First-principles data

crystal, symmetry, case, theory, result
AsSeBr, #11, -, r2SCAN+D3(BJ), lowest Γ-point phonon frequency excluding acoustic modes (imaginary reported as negative) 45.02 cm-1
Mg2Zn4Se3Te3, #156, -, r²SCAN, lowest Γ-point phonon frequency excluding acoustic modes (imaginary reported as negative) 23.75 cm-1
PdO2 (palladium dioxide), #164, -, r2SCAN+D3(BJ), "lowest Γ-point phonon frequency excluding acoustic modes (imaginary reported as negative) 512.8 cm-1; isotropic average of the lattice thermal conductivity tensor at room temperature 207.9 W/m-K; lattice thermal conductivity κ⊥ (normal to c) at room temperature 308.8 W/m-K; κl,avg (300 K, no isotope scattering) 257.4 W/m-K"
β-Sn, I41/amd, -0.8% biaxial strain in the (100) plane, MACE-MPA-0 (machine-learned potential), lowest Γ-point phonon frequency excluding acoustic modes (imaginary reported as negative) 46.61 cm-1